First-principles data

r2SCAN+rVV10 with HSE06 band edges predicts that the orthorhombic perovskite-type LaInO3(100)–Rh(001) interface has an electron barrier of 1.75 eV. r2SCAN+rVV10 with HSE06 band edges predicts that Bi4Se3(0001)/SmSF(001) (remark: this method failed a lab check: a barrier's change between two metals on one substrate; 4f levels left out) has an electron barrier of 0.08 eV and a hole barrier of 1.96 eV. r2SCAN+rVV10 with HSE06 band edges gives Pb(111) on TiO2(101) (anatase structure) an electron barrier of 0.24 eV. r2SCAN+rVV10 with HSE06 band edges predicts that the Ga2O3(0001) (corundum type)–Pd(111) interface has an electron barrier of 2.38 eV. Experimentally, Pd on Ga2O3 (β) has a Schottky barrier for electrons of 1.28 eV (single crystal, (010) face, 300 K, C-V). r2SCAN with HSE06 band edges predicts that Au3In on top of InGaAs2(110) (remark: this method failed its lab check) has an electron barrier of 0.14 eV and a hole barrier of 0.37 eV. r2SCAN+rVV10 with HSE06 band edges gives the zircon-type ZrSiO4(100)–Pb(111) interface an electron barrier of 1.70 eV. r2SCAN with HSE06 band edges gives Ag on top of Si(110) (remark: this method failed a lab check: a barrier's change between two contacts on one III–V crystal; this method failed a lab check: a barrier's change between two nitrides or other such compounds on Si or Ge) an electron barrier of 0.67 eV and a hole barrier of 0.44 eV. Experiment gives Ag on Si a Schottky barrier for electrons of 0.68 eV (n-type Si, about 0.5 ohm cm, I-V) and a Schottky barrier for holes of 0.55 eV (p-type). r2SCAN with HSE06 band edges gives Sc on AlN(000-1) (remark: this method failed its lab check) an electron barrier of 0.87 eV and a hole barrier of 4.74 eV. r2SCAN+rVV10 with HSE06 band edges predicts that the ZrO2(001) (baddeleyite type)–Bi(0001) interface has an electron barrier of 1.67 eV. r2SCAN+rVV10 with HSE06 band edges predicts that Mo(110)/RuS2(100) (remark: this method failed a lab check: a barrier's change between two metals on one substrate) has an electron barrier of 0.11 eV and a hole barrier of 1.64 eV. r2SCAN with HSE06 band edges predicts that ScAl3 on 4H-SiC(0001) (remark: this method failed its lab check) has an electron barrier of 0.98 eV and a hole barrier of 2.16 eV. r2SCAN with HSE06 band edges predicts that NiP on top of c-BN(001) (remark: this method failed its lab check) has an electron barrier of 3.02 eV and a hole barrier of 2.77 eV. r2SCAN+rVV10 with HSE06 band edges gives the fluorite-type SrF2(110)–Cr(110) interface an electron barrier of 2.84 eV. r2SCAN with HSE06 band edges gives W on F-terminated diamond(001) (remark: this method failed its lab check) an electron barrier of 0.97 eV and a hole barrier of 4.33 eV. r2SCAN with hybrid band edges gives amorphous Al0.7Y0.3O1.5 on monolayer WSe2 (remark: a learned potential made the glass; this method failed its lab check) an electron barrier of 1.811 eV and a hole barrier of 3.004 eV. r2SCAN+rVV10 with HSE06 band edges gives W5Si3(110)/K2PtS2(001) (remark: this method failed a lab check: a barrier's change between two metals on one substrate) an electron barrier of 0.52 eV and a hole barrier of 1.89 eV.